{"formula": "Zr-alloyed SrTiO3 perovskite with 1 Zr on the Ti sublattice per 4 formula units", "case": "(001) film at +1% biaxial strain, space group P1, pseudocubic axes a ≤ b, single domain at 0 K and fixed strain", "xc": "LDA", "remark": "the same calculation in r2SCAN+rVV10 missed its lab check; for one orientation of the dopants; the cell is polar, so this may be a frozen ferroelectric's response; omits the quantum motion that keeps real SrTiO3 non-polar", "lowest principal static dielectric constant": 62.8, "intermediate principal value of the static permittivity tensor": 63.0, "static relative permittivity εr (maximum principal value)": 76.6}
{"formula": "Hf-doped rutile TiO2 (1 Hf replacing Ti in 8 formula units)", "case": "(001) film at +2% biaxial strain, space group C2, the ideal rutile cell's axes a ≤ b, single domain at 0 K and fixed strain", "xc": "LDA", "remark": "the same calculation in r2SCAN+rVV10 missed its lab check; functionals disagree on how polar it is; the cell is polar, so this may be a frozen ferroelectric's response; undoped rutile TiO2 comes out much too soft", "lowest principal static dielectric constant": 191, "intermediate principal value of the static permittivity tensor": 265, "static relative permittivity εr (maximum principal value)": 385}
{"formula": "Ge-doped rutile TiO2 (5 Ge replacing Ti in 8 formula units)", "case": "one quasi-random cell, stress-free, space group Immm, the ideal rutile cell's axes a ≤ b, single domain at 0 K and fixed strain", "xc": "GGA-PBEsol", "remark": "the same calculation in r2SCAN+rVV10 missed its lab check; undoped rutile TiO2 comes out much too soft", "lowest principal static dielectric constant": 25.4, "intermediate principal value of the static permittivity tensor": 47.6, "static relative permittivity εr (maximum principal value)": 48.0}
{"formula": "Ca-alloyed SrTiO3 perovskite with 5 Ca on the Sr sublattice per 8 formula units", "case": "one quasi-random cell, stress-free, space group Pm, pseudocubic axes a ≤ b ≤ c, single domain at 0 K and fixed strain", "xc": "r²SCAN+rVV10 with PBEsol's Born charges and ε∞", "remark": "this method missed its lab check; the perovskite cell's tilts and polarity may come from its cation order; the cell is polar, so this may be a frozen ferroelectric's response; omits the quantum motion that keeps real SrTiO3 non-polar", "lowest principal static dielectric constant": 116, "intermediate principal value of the static permittivity tensor": 174, "static relative permittivity εr (maximum principal value)": 338}